hydroxylated α-cristobalite SiO2(101) (single silanols, 4.9 OH/nm²), reaction O-H* + B(OiPr)3 → O-B(OiPr)2* + iPrOH (first ligand exchange), simulation box cross-sectional area: 1.63 nm2; HSE06-D3(BJ)//r2SCAN+rVV10 with a ωB97M-V cluster correction (remark: r2SCAN+rVV10 missed its lab check on barriers); barrier height ΔE‡ referenced to the adsorbed reactant state 1.06 eV; ΔETS (vs. separated reactants) 0.03 eV; reverse barrier from the adsorbed products 1.27 eV; overall barrier height including desorption, max(Ej − Ei) over all states i and later states j 1.06 eV
clean InAs(001)-(2×4)β2, reaction PH2C(CH3)3(g) → PHC(CH3)3* + H* (dissociative adsorption; PHC(CH3)3 goes to the In atom and H to the As atom) at a threefold atom at the trench's edge and the dimer atom that it bears (bare In and bare As), slab model with a 2.96 nm² lateral cell; HSE06-D3(BJ)//r2SCAN+rVV10 (remark: r2SCAN+rVV10 missed its lab check on barriers); forward reaction barrier from the adsorbed state 1.36 eV; energy of the transition state above the separated reactants -0.02 eV; reverse barrier height Eb,rev 0.89 eV
clean germanium (001) surface with a 2×1 reconstruction, reaction GeH4(g) → GeH3* + H* (dissociative adsorption; GeH3 goes to the B atom and H to the Ge atom) at the two atoms of one dimer (bare Ge and bare B), slab model with a 2.56 nm² lateral cell; HSE06-D3(BJ)//r2SCAN+rVV10 (remark: r2SCAN+rVV10 missed its lab check on barriers; a barrierless path may exist; one fragment hasn't reached its own site; the saddle may be that of another motion); forward reaction barrier from the adsorbed state 0.16 eV; energy of the transition state above the separated reactants -0.31 eV; overall reaction barrier, maximum energy rise from any state to a subsequent state 0.16 eV
hydroxylated bixbyite Y2O3(111), with 3.1 bridging OH per nm², reaction O-Y(C5H5)2* + H2O → O-Y(C5H5)(OH)* + CpH (co-reactant's ligand exchange; following O-H* + YCp3 → O-Y(C5H5)2* + CpH; the grafted Y is bonded to one O and one OH of the surface), 1.94 nm² cell; rev-vdW-DF2//r2SCAN+rVV10 (remark: r2SCAN+rVV10 missed its lab check on barriers; the barrier may be largely the molecule's release from another site); forward reaction barrier from the adsorbed state 1.06 eV; energy of the transition state above the separated reactants 0.04 eV; reverse barrier from the adsorbed products 0.45 eV; energetic span δE, max(Ej − Ei) with state j after state i, desorption included 1.06 eV
non-crystalline La2Si2O7, reaction La-O + CH3OH → La-OCH3 + H-O of one molecule with one La-O bond, at one 2.16 Å bond selected for low transition-state and product energies, attacked La coordinated by 6 O, leaving O by 3 La, La–O–La angles of 127° and 138° to the breaking bond; r2SCAN+rVV10 (remark: barely checked against measurements; a learned potential made the glass; other bonds change too; probably about 0.2 eV too low, to judge by coupled cluster on molecules; the search is unsure in glasses with a metal; the attacked bond doesn't fully break; the starting state may be no true minimum); energy barrier relative to the most stable pre-reaction complex at the bond 0.76 eV
H-covered Ge(001)-2×1, reaction SiH2Cl2(g) + H* → SiHCl2* + H2(g) (exchange with a surface group; the two bonds swap partners) at a surface Sn atom next to Ge, 2.56 nm² cell; HSE06-D3(BJ)//r2SCAN+rVV10 (remark: not checked against measurements; a lower path may exist); forward reaction barrier from the adsorbed state 2.11 eV; energy of the transition state above the separated reactants 1.71 eV; reverse barrier from the adsorbed products 2.37 eV; energetic span δE, max(Ej − Ei) with state j after state i, desorption included 2.11 eV
fluorine-passivated Si(100)-2×1 surface with one fluorine atom on each dimer atom, etch step F2(g) → F (on a further Si) + F (on the site's neighbour Si and the site's own Si), with the surface's Si-Si (the named bond) parted (the first reaction of F2 near the Si-Si back bond of (*Si)2(*SiF)SiF; biaxially strained by -2%), simulation box with 1.14 nm² in-plane area; RPBE//r2SCAN+rVV10 (remark: r2SCAN+rVV10 missed its lab check on barriers; another bond may react more easily); ΔE‡ relative to the adsorbed reactants -0.02 eV; ΔETS vs. isolated reactants 0.21 eV; back-reaction barrier 4.95 eV; effective barrier (largest energy rise from an earlier to a later state along the pathway) 0.23 eV
clean monoclinic ZrO2(-111), reaction GaMe3 → GaMe2* + Me* (dissociative adsorption), simulation box cross-sectional area: 1.33 nm2; r2SCAN+rVV10 (remark: this method missed its lab check on barriers; the saddle may be that of another motion); barrier height ΔE‡ referenced to the adsorbed reactant state 0.57 eV; ΔETS (vs. separated reactants) -1.00 eV; energy barrier in the reverse direction 0.14 eV; effective barrier (largest climb from any state to a later one along the reaction path) 0.57 eV
non-crystalline Hf2Si2O5N2, reaction Hf-N + H2 → Hf-H + H-N of one molecule with one Hf-N bond, reaction at Hf having 3 Hf–O and 4 Hf–N bonds, cleaving a representative 2.22 Å bond to N that is 4-fold coordinated by Hf at 94°, 112° and 113° to the cleaved bond; r2SCAN+rVV10 (remark: barely checked against measurements; a learned potential made the glass; other bonds change too; probably about 0.2 eV too low, to judge by coupled cluster on molecules; the search is unsure in glasses with a metal; the attacked bond doesn't fully break); energy barrier relative to the most stable pre-reaction complex at the bond 1.95 eV
Ta(110) with 0.8 Br per nm² on its terrace, etch step *TaBr + *Br → TaBr2(g) (the Ta is an adatom, and takes Br from the terrace), 1.23 nm² cell; RPBE//r2SCAN+rVV10 (remark: not checked against measurements; its electronic state is in doubt); activation barrier 0.54 eV; reverse barrier from the adsorbed products 0.27 eV
NH2/NH-terminated β-Si3N4(0001) (6.0 and 6.0 nm⁻², respectively), reaction N-InMe(NH2)* + NH3 → N-In(NH2)2* + CH4 (co-reactant's ligand exchange; following N-H* + InMe3 → N-InMe2* + CH4 and then N-InMe2* + NH3 → N-InMe(NH2)* + CH4; the grafted In is bonded to one N and two NH2 of the surface), simulation box cross-sectional area: 1.50 nm2; rev-vdW-DF2//r2SCAN+rVV10 (remark: r2SCAN+rVV10 missed its lab check on barriers); barrier height ΔE‡ referenced to the adsorbed reactant state 1.53 eV; ΔETS (vs. separated reactants) 1.15 eV; reverse barrier from the adsorbed products 1.76 eV
non-crystalline SnO2, reaction Sn-O + CH3OH → Sn-OCH3 + H-O of one molecule with one Sn-O bond, for the bond that gave the lowest TS in the search; rev-vdW-DF2 on r2SCAN+rVV10 geometries (remark: barely checked against measurements; a learned potential made the glass; probably about 0.2 eV too low, to judge by coupled cluster on molecules; the search is unsure in glasses with a metal; the molecule may have easier ways to react; the attacked bond doesn't fully break; includes the molecule's move from another atom, where it may react more easily); energy barrier relative to the most stable pre-reaction complex at the bond 0.45 eV
W(110) whose terrace holds 0.9 F atoms per nm², etch step *WOF + *F → WOF2(g) (the W is an adatom, and takes F from the terrace), periodic surface cell, 1.13 nm² in area; RPBE//r2SCAN+rVV10 (remark: not checked against measurements; a higher saddle may lie on the way); activation barrier 0.37 eV; reverse barrier from the adsorbed products 0.10 eV
GaN(0001), with three Cl for every four top Ga atoms, etch step *GaCl + HF(g) → *GaCl-F + H (on 1 N) (HF splitting its H-F bond), at a site where one Ga atom starts bonded to N at 1.94, N at 1.95, N at 1.97, Cl at 2.17 Å, 1.05 nm² cell; HSE06-D3(BJ)//r2SCAN+rVV10 (remark: not checked against measurements; a barrierless path may exist; a higher saddle may lie on the way; the polar slab has an unscreened field; the saddle covers only a later part of the step); intrinsic barrier from the adsorbed state 1.49 eV; ΔETS (relative to the separated reactants) 1.10 eV; overall activation energy, taken as the largest climb from any state to a later one 1.49 eV
clean GaN(10-10) surface, reaction NH3(g) → NH2* + H* (dissociative adsorption; NH2 goes to the Sc atom and H to the N atom) at two bonded surface atoms (bare Sc and bare N), slab model with a 1.32 nm² lateral cell; rev-vdW-DF2//r2SCAN+rVV10 (remark: r2SCAN+rVV10 missed its lab check on barriers); forward reaction barrier from the adsorbed state 0.75 eV; energy of the transition state above the separated reactants -0.72 eV; reverse barrier height Eb,rev 0.94 eV
hydroxylated cubic bixbyite In2O3(111) with 3.4 bridging OH groups per nm², reaction O-Ga(NMe2)2* + H2O → O-Ga(NMe2)(OH)* + HNMe2 (co-reactant's ligand exchange; following O-H* + Ga(NMe2)3 → O-Ga(NMe2)2* + HNMe2; the grafted Ga is bonded to two O of the surface), slab model with a 1.78 nm² lateral cell; HSE06-D3(BJ)//r2SCAN+rVV10 (remark: r2SCAN+rVV10 missed its lab check on barriers; a higher saddle may lie on the way; the barrier may be largely the molecule's release from another site); forward reaction barrier from the adsorbed state 1.57 eV; energy of the transition state above the separated reactants 0.40 eV; reverse barrier from the adsorbed products 1.35 eV
non-crystalline SrTiO3, reaction Sr-O + NH3 → Sr-NH2 + H-O of one molecule with one Sr-O bond, for one 2.41 Å bond chosen for a low-energy transition state, attacked Sr bonded to 7 O, leaving O bonded to 2 Ti and 1 Sr at 106° and 159° to that bond; rev-vdW-DF2 on r2SCAN+rVV10 geometries (remark: barely checked against measurements; a learned potential made the glass; other bonds change too; probably about 0.2 eV too low, to judge by coupled cluster on molecules; the search is unsure in glasses with a metal; includes the molecule's move from another atom, where it may react more easily; the attacked bond doesn't fully break); energy barrier relative to the most stable pre-reaction complex at the bond 0.76 eV
fluorine-passivated Ge(100)-2×1 surface with one fluorine atom on each dimer atom, etch step (*Ge)2(*GeF)GeF + H2O(g) → (*Ge)2(*GeF)Ge(OH) + HF(g) (H2O replacing F), simulation box with 1.28 nm² in-plane area; rev-vdW-DF2//r2SCAN+rVV10 (remark: r2SCAN+rVV10 missed its lab check on barriers); ΔE‡ relative to the adsorbed reactants 0.53 eV; ΔETS vs. isolated reactants -0.10 eV; reverse barrier from the adsorbed products 0.33 eV; maximum energy increase from any state to any later state along the reaction path, counting desorption 0.77 eV
clean Au(111), reaction AlMe3 → AlMe2* + Me* (dissociative adsorption), slab model with a 1.16 nm² lateral cell; RPBE//r2SCAN+rVV10 (remark: r2SCAN+rVV10 missed its lab check on barriers); forward reaction barrier from the adsorbed state -0.01 eV; energy of the transition state above the separated reactants 0.50 eV; reverse barrier height Eb,rev 0.22 eV; overall reaction barrier, maximum energy rise from any state to a subsequent state 0.51 eV
ScF3(100) at its fivefold site, ligand transfer F* + GaCl3 → Cl* + GaFCl2, which hands Cl to a top Sc atom (originally bonded to 5 F), periodic surface cell, 1.62 nm² in area; r2SCAN+rVV10 (remark: this method missed its lab check on barriers; no saddle was found); intrinsic barrier from the adsorbed state 2.61 eV
otherwise clean InN(11-20), reaction CH3* + H* → CH4(g) (recombinative desorption) at two bonded surface atoms (In-CH3 and N-H), 1.40 nm² cell; RPBE//r2SCAN+rVV10 (remark: r2SCAN+rVV10 missed its lab check on barriers; a higher saddle may lie on the way; the saddle covers only a later part of the step; the surface rearranged as it relaxed); activation barrier 1.67 eV
H/Si0.5Ge0.5(100)-(2×1) at a coverage of one H on each dimer atom, etch step Cl2(g) → Cl (on the site's neighbour Ge) + Cl (on the site's own Si), with the surface's Si-Ge parted (the first reaction of Cl2 near the Si-Si back bond of (*Ge)(*GeH)(*Si)SiH), at a site with one Si that starts bonded to H at 1.49, Si at 2.36, Ge at 2.40 and Ge at 2.45 Å, 1.22 nm² cell; HSE06-D3(BJ)//r2SCAN+rVV10 with a ωB97M-V cluster correction (remark: r2SCAN+rVV10 missed its lab check on barriers; another bond may react more easily; one random arrangement of the alloy); ΔE‡ relative to the adsorbed reactants 0.87 eV; ΔETS vs. isolated reactants 0.69 eV; back-reaction barrier 4.01 eV; effective barrier (largest energy rise from an earlier to a later state along the pathway) 0.87 eV
bare GaAs(110), reaction Ti(NMe2)4 → Ti(NMe2)3* + NMe2* (dissociative adsorption), 1.35 nm² cell; r2SCAN+rVV10 (remark: this method missed its lab check on barriers; a higher saddle may lie on the way; the saddle covers only a later part of the step; the saddle may be that of another motion); forward reaction barrier from the adsorbed state 0.71 eV; energy of the transition state above the separated reactants -0.89 eV; overall reaction barrier, maximum energy rise from any state to a subsequent state 0.71 eV
otherwise H-covered 4H-SiC(0001) with bilayer steps, reaction H(g) + NH2* → NH* + H2(g) (abstraction by a radical) at a surface C atom at a step's edge, a neighbouring C bears H, 2.62 nm² cell; RPBE//r2SCAN+rVV10 (remark: r2SCAN+rVV10 missed its lab check on barriers); forward reaction barrier from the adsorbed state 0.04 eV; energy of the transition state above the separated reactants 0.05 eV; reverse barrier from the adsorbed products 0.78 eV; energetic span δE, max(Ej − Ei) with state j after state i, desorption included 0.05 eV
clean hexagonal La2O3(0001), etch step SOCl2(g) → Cl (on 2 La) + SOCl (on 1 La and 1 O), with the surface's La-O formed (SOCl2 breaking its S-Cl bond), simulation box with 1.20 nm² in-plane area; RPBE//r2SCAN+rVV10 (remark: not checked against measurements; a barrierless path may exist; the path starts from an adduct; the saddle covers only a later part of the step); ΔE‡ relative to the adsorbed reactants 0.17 eV; ΔETS vs. isolated reactants 0.19 eV
bare cubic TaN(100), distorted, etch step O2(g) → 2 O (each on 1 Ta) (O2 breaking its O-O bond), periodic surface cell, 1.54 nm² in area; r2SCAN+rVV10 (remark: not checked against measurements; no saddle was found; the barrier from the intact adsorbed state is unknown; the ideal slab's distortion is peculiar to this cell); activation barrier from the start of the path 0.00 eV
hydroxylated α-Al2O3(0001), with 15.3 bridging OH per nm², reaction O-Co(C5H5)* + H2O → O-Co(OH)* + CpH (co-reactant's ligand exchange; following O-H* + CoCp2 → O-Co(C5H5)* + CpH; the grafted Co is bonded to one O and two OH of the surface), 1.37 nm² cell; r2SCAN+rVV10 (remark: this method missed its lab check on barriers; a higher saddle may lie on the way; the reference surface isn't in its lowest form; the reference surface relaxed to a lower form; the surface rearranged as it relaxed); forward reaction barrier from the adsorbed state 1.19 eV; energy of the transition state above the separated reactants 0.49 eV; reverse barrier from the adsorbed products 0.26 eV; energetic span δE, max(Ej − Ei) with state j after state i, desorption included 1.62 eV
non-crystalline CaMgSi2O6, reaction Ca-O + NH3 → Ca-NH2 + H-O of one molecule with one Ca-O bond, for the bond that gave the lowest TS in the search; rev-vdW-DF2 on r2SCAN+rVV10 geometries (remark: barely checked against measurements; a learned potential made the glass; probably about 0.2 eV too low, to judge by coupled cluster on molecules; the search is unsure in glasses with a metal; the attacked bond doesn't fully break; includes the molecule's move from another atom, where it may react more easily); energy barrier relative to the most stable pre-reaction complex at the bond 1.10 eV
clean Ge(001)-2×1, reaction C (adatom) + Ge (top layer) → C (top layer) + Ge (adatom) (an adatom's exchange into the top layer), 2.56 nm² cell; rev-vdW-DF2//r2SCAN+rVV10 (remark: not checked against measurements); activation barrier, largest rise from a minimum to a saddle 0.16 eV
diamond(100)-(2×1), with one H on each dimer atom, etch step (*C)2CH2 + H(g) → (*C)CH3 + *C• (H• breaking the C-C back bond; once the site has reacted with 1 H2), 1.01 nm² cell; r2SCAN+rVV10 (remark: this method missed its lab check on barriers; semilocal DFT tends to lower or remove radicals' barriers); intrinsic barrier from the adsorbed state 1.38 eV; ΔETS (relative to the separated reactants) 1.29 eV; transition-state energy relative to the final state, ETS − EFS 1.43 eV; overall activation energy, taken as the largest climb from any state to a later one 1.38 eV
Cl/Si(001)-(2×1) with ε∥ = −3.0%, reaction Sn (second layer) + Si (top layer) → Sn (top layer) + Si (second layer) (direct exchange between the top two layers; the two bonded atoms swap places directly, with no adatom or vacancy to help), slab model with a 2.22 nm² lateral cell; HSE06-D3(BJ)//r2SCAN+rVV10 (remark: not checked against measurements); activation barrier, largest rise from a minimum to a saddle 2.71 eV; ΔE‡_rev, largest rise from a minimum to a saddle 2.79 eV
non-crystalline Zn2SiO4, reaction Si-O + NH3 → Si-NH2 + H-O of one molecule with one Si-O bond, on average for 3 bonds taken as representative; r2SCAN+rVV10 (remark: barely checked against measurements; a learned potential made the glass; probably about 0.2 eV too low, to judge by coupled cluster on molecules; the search is unsure in glasses with a metal; at some sites the attacked bond doesn't fully break; includes the molecule's move from another atom, where it may react more easily; at some sites a higher saddle may lie on the way); energy barrier relative to the most stable pre-reaction complex at the bond 1.59 eV